Ga₈TeSe₄S₃ (space group P3m1, no. 156), -1.6% biaxial strain in the (0001) plane by GW (G0W0@r²SCAN) → calculated electronic band gap 1.20 eV
V11Mo (space group Immm) by DFT (LDA) → density of states within about 0.4 eV of the Fermi energy 1.546 states/eV per atom
RbLiZrF₆ (space group P312, no. 149) by PET-MAD-S 1.6 (machine-learned potential) → ΔEf -3.69 eV atom⁻¹
La₃Cu₂Cd₄ (space group C2/m, no. 12) by PET-MAD-S 1.6 (machine-learned potential) (remark: without LO-TO splitting) → maximum zone-center phonon frequency (no LO-TO splitting) 148 cm⁻¹
KBaI2Br (space group Pmmm), at 1.5 GPa, started as P21/m by DFT (LDA) (remark: doubtful: it includes the strain energy of another functional's geometry) → relative enthalpy ΔH vs. the Pmmm polymorph -204.2 meV atom⁻¹
HgMoF₆ (space group R3̄m, no. 166) by r²SCAN+rVV10 → onset of the high-absorption region (α ≥ 10/μm) 0.734 eV, reflectance (589 nm) 3.303 %, n(589 nm) 1.444, k at 589 nm 0.000, n(193 nm) 1.113, k at 193 nm 1.289
potassium zirconium fluoride (K₂ZrF₆) (space group P6̄2m, no. 189) by DFT (r2SCAN) → stiffness matrix element C33 139.7 GPa, stiffness matrix element C44 21.57 GPa, Poisson's ratio (Voigt–Reuss–Hill average) 0.294, vL (polycrystal) 5.045 km s⁻¹, transverse acoustic velocity vT in polycrystalline form 2.726 km s⁻¹, Debye temperature (elastic) 377.7 K
MoCl₆ (space group P3̄1m, no. 162), at 0.5 GPa by HSE06+D3 → calculated electronic band gap 1.91 eV
Ga₂Al₄N₃P₃ (space group Cm, no. 8) by PET-OMAD-S (machine-learned potential) (remark: without LO-TO splitting) → maximum zone-center phonon frequency (no LO-TO splitting) 690 cm⁻¹
P₄SeO₇ (space group P1̄, no. 2), at 4 GPa by r²SCAN+D3(BJ) → cell volume per atom 13.1 Å³ per atom
Sc₂Ti₂BiSb (space group I4mm, no. 107) by DFT (PBEsol) → density of states within about 0.2 eV of the Fermi energy 1.114 states/eV per atom
MgLiP (space group P4/nmm, no. 129) by DFT (r2SCAN) → ΔEf -0.79 eV atom⁻¹
xenon (Xe) (space group Fm3̄m, no. 225), at 8 GPa by r²SCAN+D3(BJ) → effective mass of electrons 0.41 m₀
NbAu₄ (space group I4/mmm, no. 139) by PBEsol+SOC → ΔEf -0.12 eV atom⁻¹
Zr₄Fe₇Ge₆ (space group Im3̄m, no. 229), +3% biaxial strain in the (001) plane by DFT (r2SCAN) → net magnetic moment μ 0.99 Bohr magnetons per atom
Y₄InGaN₂ (space group P6̄m2, no. 187) by DFT (LDA) → density of states within about 0.2 eV of the Fermi energy 0.604 states/eV per atom